Simulation summary

Task: estimate the DFT (PBEsol) result for neutral Sc_Ga in tetragonal ordered ScIn0.8Ga0.2 [P4/mmm] (40-atom cell, from the pure elements).
Answer: ΔE_f 1.51 eV